First-principles data

When HfZr3O8 (P-4m2) is calculated with r2SCAN, the calculated smallest direct gap is 4.758 eV.